First-principles data

r2SCAN+rVV10 predicts that the reaction Hf(CF3COO)2* + F* + CF3COOH(g) → Hf(CF3COO)3* + HF(g) at a top Hf atom (originally bonded to 6 F; already out on the surface, 6.3 Å from its lattice site) on HfO2(-111) (monoclinic, fluorinated surface, 18.3 F/nm²) (in a rebuilt form of the surface, 1.31 nm² cell) (remark: not checked against measurements; includes a rearrangement of the surface; the surface has many rebuilt forms, and lower ones may exist; the surface is metastable, as it has a lower form) has a reaction energy of ligand uptake of -0.28 eV.

LDA on r2SCAN+rVV10 geometries predicts that a shorted capacitor of polar (Pca21) Hf0.5Zr0.5O2 (111) between Pt(111) electrodes (6 cation planes thick, ordered alloy, fcc Pt strained to fit the film, abrupt single-domain model, polarization counted from cubic fluorite, with Ta in place of all the outermost cations and 1/2 O added for each outermost cation at its top interface, polarized toward the top interface) (remark: not checked against measurements; an electrode reconstructed) has an Ez in the film (+z along the out-of-plane polarization) of -1.4 MV/cm.

DFT-HSE06 predicts that a complex of Sc replacing Zr and F replacing O in m-ZrO2 (charge +1, spin 1/2, on the O site with 3 Zr at a mean 2.09 Å, about C1 symmetry, nucleus: Zr with 7 O at 2.04 to 2.26 Å, 2.26 Å from the atom with the most spin) (remark: the isotropic part lacks core polarization) has a ⁹¹Zr anisotropic hyperfine coupling constant b (A∥ = a + 2b) of 0.50 MHz.

RPBE ΔSCF on r2SCAN+rVV10 geometries gives a surface Co atom (bonded to 9 Co, and to Ge of the adsorbate; level with the adsorbate-free surface's top heavy atom; one of 2 alike) beside reacted GeCl4 (split into Ge (on Co) and 4 × Cl (on Co)) on uncovered (0001) face of cobalt (coverage 1.19 per nm²) (remark: its lab check passed, but had no case like this; other products may be lower; about the mean of a spin-split line) an EB(Co 2p3/2) − EB(substrate Co 2p3/2) of -0.11 eV.

ωB97M-V/SMD//B3LYP-D4 with 12 explicit outer waters predicts that the aqueous equilibrium [Hg(C2H5NO2)(OH)(H2O)]⁺ ⇌ [Hg(C2H4NO2)(OH)] + H2O + H⁺ (ligand, in any protonation state: glycinate) (remark: this method missed its lab check; the method's mean absolute error on like measurements is 1.6 log units) has a pK_a at 25 °C of 2.8 and a ΔrG⦵(25 °C) of 16.2 kJ mol⁻¹.

rev-vdW-DF2 predicts that SiH3SiH2SiH2 on the Co/Si-terminated (100) surface of CoSi at an initial Cl coverage of 8.5 atoms nm⁻² (1.17 nm² cell) (remark: the surface itself rearranges; the layer rearranges into a higher form than its reference, and a lower one may exist) has a q_Bader(ads) of 0.25 e, an adsorption-induced work function change of -0.22 eV and a harmonic ν_max of the adsorbate of 2219 cm^-1.

rev-vdW-DF2 predicts that the reaction Hf(NH3)Cp2* → Hf(NH2)Cp2* + H* on Hf/N-terminated HfN(100) (remark: this method missed its lab check; the barrier may be far too high, as the path may not begin at the reactant's lowest pose; DFT didn't follow the whole path) has an ETS − EIS, with the adsorbed reactant as initial state of 1.24 eV.

DFT-r2SCAN predicts that a complex of the Li interstitial and C replacing O in alpha-quartz SiO2 (P3221) (net spin 2 μB at charge +1 and 1 μB at charge 0, in a metastable form at charge 0) (remark: the pair isn't bound at some charges; such values missed their lab check) has a PL band width W(0 K) for electron capture by the +1 state of 0.70 eV and a photoluminescence linewidth at 0 K for recombination of a valence-band hole with the defect in charge state 0 of 0.68 eV.

HSE06-D3(BJ)//r2SCAN+rVV10 predicts that the etch step (*Ge)GeF3 + HF(g) + HF(g) → *GeH + GeF4(g) + HF(g) (HF breaking the last Ge-Ge back bond, with a second HF as the proton's relay; once the site has reacted with 2 HF) on Ge(111) with a single hydrogen atom chemisorbed on each first-layer germanium atom (1.25 nm² cell) (remark: its k-points omit Γ, so the gap may be too wide; may include the relief of strain in an etched pit; other bonds change too; the product probably lies well above its usual form) has a calculated HOMO–LUMO gap of the thin slab after the step (including surface states, any gaseous product removed) of 1.79 eV, a highest occupied energy level of the slab relative to vacuum after the reaction step and removal of any gaseous product of -4.82 eV and a slab LUMO energy vs. vacuum after reaction, with any gas-phase product removed of -3.03 eV.

PBEsol ΔSCF on r2SCAN+rVV10 geometries predicts that a surface Mo atom (bonded to O and 10 Mo, and to O of the adsorbate; 1.2 Å below the adsorbate-free surface's top heavy atom; one of 2 alike) beside intact adsorbed MoOCl4 on Mo(110)-(2×1)-O (θ = 1/2, 3-fold hollow sites) (coverage 0.89 per nm²) (remark: its lab check passed, but had no case like this; partly dissociated, with a bond stretched by over 18%; at best metastable, as a reacted form is lower) has a Mo 3d5/2 binding energy (referenced to the Fermi level, calibrated to one measured line) of 228.13 eV and an EB(Mo 3d5/2) − EB(substrate Mo 3d5/2) of 0.24 eV.

LAK on r2SCAN geometries predicts that an O atom (bonded to 3 Ga; 3.51 Å from the defect) at an O vacancy with one H 2.1 Å away (charge -1; as H on metal; the missing O was bonded to 3 Ga; the metals nearest to the vacant site are Ga at 1.4 Å, Ga at 1.6 Å, Ga at 2.2 Å, Ga at 3.2 Å and Ga at 3.6 Å) in am-Ga2O3 (remark: such values missed their lab check; a learned potential made the glass; metals trap two of the electrons) has a ¹⁷O C_Q of 4.48 MHz.

LAK ΔSCF on r2SCAN geometries predicts that a Ta atom (bonded to 6 N at 2.15 to 2.29 Å; 2.0 Å into the electrode from the electrode's outer plane) in a stack of Al2O3 (amorphous) contacted on both sides by TaN(001) (remark: atoms' shifts narrowly missed their lab check; one small model of the interface; the stack has a lower, rebuilt form) has a Ta 4f core-level shift relative to the free TaF5 molecule (solid BE from EF, molecular BE from E_vac) of -12.05 eV and a Ta 4f chemical shift from the mean binding energy in the electrode interior of -0.37 eV.

rev-vdW-DF2 gives the band of the antisymmetric Ge-H stretch of GeH3 bonded to Si (mixed with the antisymmetric Ge-H stretch of GeH3 bonded to Ge; 2 modes per cell) at the reacting site after the step Ge2H6(g) → GeH3* + GeH3* (at the two atoms of one dimer (bare Si and bare Ge)) on otherwise H-passivated Si(001)-(2×1) surface (2.4 nm² cell) (remark: the product may have lower forms) a mean internuclear distance r of the bonds taking part in the stretch of 1.542 Å.

rev-vdW-DF2 gives SiH3Cl adsorbed on Ni/Si-terminated NiSi(111) precovered with 1.7 CH2CHCH2 per nm² (1.16 nm² cell) a d_min(Si–Ni), adsorbate Si to surface Ni of 2.36 Å, a shortest Si(adsorbate)–Si(surface) bond length of 2.74 Å, a d_min(H–Ni), adsorbate H to surface Ni of 1.52 Å, a longest Si-H bond length in the adsorbate of 1.80 Å and a Si–Cl bond distance in the adsorbate of 2.13 Å.

DFT-r2SCAN predicts that vacancy-mediated migration of Sb in hexagonal TaN (P-6m2) (on Ta's site, paired with a vacancy of Ta) (remark: this method missed its lab check) has an Ea for diffusion at constant cv of 3.28 eV.

DFT-PBEsol gives a single Hf adatom on monolayer h-BN (remark: the same calculation in r2SCAN+rVV10 missed its lab check on barriers) an activation energy for adatom hopping along the easiest direction of 0.192 eV.

DFT-r2SCAN predicts that Cu on the Al site at the coincidence interface between RuAl(110) and O-terminated α-quartz SiO2(0001) (substituting on the most compressed Al site, one solute atom per 1.26 nm², matched at 10:6 surface cells, rotated by 0°, SiO2 strained by 1.1% and -1%) (remark: not checked against measurements; an idealized interface, with no sites tried inside the SiO2; the partner has distorted; may not be fully relaxed; the host has moments that may be an artifact; the interface was relaxed in a higher electronic state) has a solute segregation energy, referenced to a substitutional site in bulk RuAl (negative values favour segregation) of 0.14 eV.

DFT-HSE06 gives a complex of Ti replacing Hf and Si replacing Hf in orthorhombic HfO2 (Pca21) (charge +1, spin 1/2, about C1 symmetry, nucleus: O with 1 Si at 1.83 Å and 2 Hf at 2.47 to 2.58 Å, with the most spin) (remark: a lower, rearranged state exists; the electron may be partly the host's own) an isotropic ¹⁷O hyperfine constant A_iso of -51.6 MHz, an anisotropic ¹⁷O hyperfine coupling constant b (A∥ = a + 2b) of -115 MHz, a ¹⁷O NQCC of -11.5 MHz, a ηQ of 0.68, a spin density integrated over the atom's Voronoi cell of 0.748 electrons and a s-projected spin magnetization within the atom's PAW sphere of 0.012 electrons.

HISS predicts that a Si vacancy near the SiO2/Si0.75Ge0.25(110) interface (Si0.75Ge0.25 strained to Si) (2.9 Å into the Si0.75Ge0.25 from interface 1, at a site bonded to 2 Ge + 2 Si) (remark: one site in one model; shallow levels aren't counted; includes a wider rearrangement of the stack; the carrier is trapped on other atoms nearby; its rebonding leaves an atom further out short of a bond) has an equilibrium charge state with EF = E_VBM of Si0.75Ge0.25 of 1 e and a most stable defect charge when the Fermi energy is at the bottom of the Si0.75Ge0.25 conduction band of -2 e.

HSE06 on r2SCAN geometries predicts that an O atom (bonded to 3 Ga; 3.96 Å from the defect) at interstitial H (charge +1; as a hydroxyl; nearest metals Ga at 2.3 Å, Zn at 2.5 Å, In at 2.6 Å, Ga at 3.0 Å and In at 3.2 Å) in amorphous In-Ga-Zn-O (In:Ga:Zn = 2:3:1) (remark: such values missed their lab check; a learned potential made the glass) has a ¹⁷O C_Q of 5.42 MHz.

RPBE+D4 predicts that Zn at the coincidence interface of Ru(0001) with two sheets of graphene (one solute atom per 0.82 nm², matched at 13:16 surface cells, rotated by 13.9°, graphene strained by -1% and -1%) (remark: not checked against measurements; an idealized interface, with no sites tried inside the graphene; its dispersion energy is unsure; its electronic state is unsure) has a segregation energy at the preferred site with respect to the substitutional position in bulk Ru (negative = exothermic) of -1.35 eV.

r2SCAN on r2SCAN+rVV10 geometries predicts that a surface Al atom (bonded to 3 N and O, and to F of the adsorbate; 1.6 Å below the adsorbate-free surface's top heavy atom) beside intact adsorbed WF6 on OH/H-terminated AlN(10-10) (one OH on each top-layer Al, one H on each top-layer N) (coverage 1.08 per nm²) (remark: the surface is metastable, as it has a lower form; partly dissociated, with a bond stretched by over 18%; at best metastable, as a reacted form is lower; a bond of the surface opens) has an initial-state Bader charge of Al (no core hole) of 2.46 e and a Bader charge on Al in the core-hole state, including the charge of the hole of 2.80 e.

transition-state theory on r2SCAN+rVV10 predicts that the reaction Si-C + H2S → Si-SH + H-C of one molecule with one Si-C bond in H-free amorphous silicon oxycarbide with 9 at.% C (Si42C10O64 model) (at one 1.93 Å bond picked as typical, with the attacked Si bonded to 2 O and 2 C, and the leaving C to 4 Si at angles of 108°, 111° and 127° to the bond) (remark: not checked against measurements; the glass is a bond-switching model; may be several orders of magnitude too high; rough, as the saddle's unstable mode wasn't resolved; no tunnelling or back reaction) has a base-10 logarithm of the unimolecular rate constant in s⁻¹ for reaction of the pre-reactive complex at 25 °C of -48.2 and a log10 of the number of reactions per bond per second at 25 °C when equilibrated with the gas at 1 bar of -48.5.

DFT-r2SCAN predicts that a complex of the H interstitial and O replacing As in zinc blende AlAs (F-43m) (charge +2, Cs symmetry, local vibrational mode: the 3rd highest of 7, a bend or wag of H across its bond to O) has a change in harmonic vibrational frequency upon ¹⁸O labeling of the ¹⁶O atom of the defect of -5.2 cm^-1.

DFT-HSE06 predicts that W on Si's site near the interface of pseudomorphic Si0.75Ge0.25 on Si(001) (2.0 Å into the Si from interface 1, at a site bonded to 4 Si, Fermi level at the VBM of Si0.75Ge0.25, against bcc W and Si) (remark: one site in one model; a hybrid's energy for a metal is a doubtful reference; not checked against measurements) has an E^f (q = 0) of 3.83 eV and an E^f (q = -1) of 4.63 eV.

HISS predicts that the sulfur vacancy with an added fluorine atom near the interface of amorphous SiO2 deposited on monolayer MoS2 (1.5 Å into the monolayer MoS2 from interface 1) (remark: one site in one model; a broken-symmetry spin state; not checked against measurements) has an Eb(F) at constant q = -1 (vs. free F atom, Eb > 0 means bound) of 3.57 eV.

HISS predicts that interstitial H close to the a-SiO2/(-201)-oriented β-Ga2O3 interface (5.2 Å into the β-Ga2O3 from interface 2, bonded to 1 O at charge +1, bonded to 2 Ga at charge -1) (remark: one site in one model; one charge is only metastable; the H stays a proton, with its electrons on the stack's own atoms; the same calculation in HSE06 missed its lab check) has an E(+1/0) − EV(β-Ga2O3) of 5.54 eV.

ωB97M-V//ωB97X-D3(BJ) predicts that the gas-phase dissociation BMe2(CH2Ph)⁺ → BMe2⁺ + CH2Ph (remark: not checked against measurements) has an energy change on dissociation at 0 K of 1.62 eV.

rev-vdW-DF2 predicts that Al(dmap)(CH3)2 adsorbed on Al-terminated Ni2Al3(10-11) (dmap: 1-dimethylamino-2-propoxide) (remark: this method missed its lab check on binding energies) has a Gibbs adsorption energy within the harmonic approximation at 200 °C and 10 Pa of -0.15 eV, a Gibbs adsorption energy within the harmonic approximation at 300 °C and 10 Pa of 0.14 eV and a Gibbs adsorption energy within the harmonic approximation at 400 °C and 10 Pa of 0.43 eV.

TASK on r2SCAN+rVV10 geometries gives 2H-stacked MoSe2 (P63/mmc) in which osmium substitutes for 4.17% of the molybdenum atoms (impurity density 6.7×10²⁰ cm⁻³) (bulk layered crystal, periodic array of neutral dopants, at the undoped r2SCAN+rVV10 lattice, site symmetry mm2, no spin-orbit coupling) (remark: not checked against measurements; another form is close in energy, and other methods may prefer it) a doping-induced shift of the fourth-lowest level in the CB-edge splitting of 0.062 eV, a percentage spectral weight of the fourth-lowest split CBM level of 9 %, a shift on doping of the fifth-lowest level into which the conduction band edge splits of 0.225 eV and a spectral weight of the fifth-lowest level into which the conduction band edge splits of 7 %.

DD-PBE0 on HSE06 geometries predicts that a complex of the F interstitial and Sn replacing Ga in hexagonal GaN (charge +1, spin 1/2, about C1 symmetry, nucleus: N with 4 Ga at 1.93 to 1.96 Å, 2.74 Å from the atom with the most spin) has an isotropic hyperfine parameter A_iso of ¹⁴N of 13.5 MHz, a nitrogen-14 anisotropic hyperfine parameter (A∥ − a)/2 of 4.51 MHz, a CQ(¹⁴N) of 0.20 MHz and a spin density integrated over the atom's Voronoi cell of 0.083 electrons.

LDA on r2SCAN+rVV10 geometries predicts that a wurtzite ZnO(0001) capacitor with shorted CoAl(110) electrodes (8 cation planes thick, CsCl-type CoAl strained to fit the film, single domain) (remark: not checked against measurements; an interface reacted; carriers spilled into the film in r2SCAN+rVV10, so barriers and fields reflect a pinned band edge, not the interface) has an Ez in the film (+z along the out-of-plane polarization) of 5.2 MV/cm.